1. amorphous SiO2 with 4.1 OH groups/nm², C atom (in C2H5S; bonded to 2 H, C and S) of the adsorbed product of the step OH* + EtSH → SEt* + H2O, at a coverage of 0.69/nm²: r2SCAN on r2SCAN+rVV10 geometries (remark: one small patch, and a learned potential made the glass; the surface is metastable, as it has a lower form; the product may have lower forms) ground-state Bader charge of C -0.07 e, C Bader charge (core-hole state, incl. hole charge) -1.07 e, number of electrons gained by the adsorbate on core-hole formation from Bader analysis, which overestimates the charge transfer 0.13